{"compound": "rhombohedral ordered Cd₀.₈Hg₀.₂Se", "space_group": "R3m, no. 160", "system": "at 4 GPa", "method": "PBEsol0+SOC", "calculated band gap [eV]": 1.52}
{"compound": "cubic Be₄IrIn", "space_group": "F4̄3m, no. 216", "method": "r2SCAN meta-GGA", "calculated band gap [eV]": 0.23}
{"compound": "tetragonal CaSnTe₂", "space_group": "P4/mmm, no. 123", "method": "r2SCAN0", "calculated band gap [eV]": 1.28}
{"compound": "rhombohedral Sr₄MgSe₅", "space_group": "R3̄m, no. 166", "method": "HSE12", "calculated band gap [eV]": 3.31}
{"compound": "YSeI", "space_group": "Pmmn", "method": "HSE06+D3", "calculated band gap [eV]": 3.18}
{"compound": "orthorhombic VGa", "space_group": "Cmmm, no. 65", "lab value": "VGa (phase not stated): band gap = 0 eV (a metal, no gap)", "method": "DFT (PBEsol)", "remark": "doubtful: it relaxed to a cell whose proportions differ from the given one's by over 8%", "calculated band gap [eV]": 0.00}
{"compound": "orthorhombic ordered Al₀.₇₅Ga₀.₂₅P₀.₅As₀.₅", "space_group": "Pmm2, no. 25", "method": "DFT (PBEsol)", "calculated band gap [eV]": 1.32}
{"compound": "rhombohedral RbAu₃Si", "space_group": "R3m, no. 160", "method": "r2SCAN+SOC", "remark": "doubtful: the gap is so narrow that the bands may be crossed or inverted", "calculated band gap [eV]": 0.07}